DFT results

formula & symmetry & theory & formation enthalpy [eV/atom] \\
\hline
monoclinic ZnCd$_{3}$Se$_{2}$STe & Pm & DFT (r2SCAN) & -0.72 \\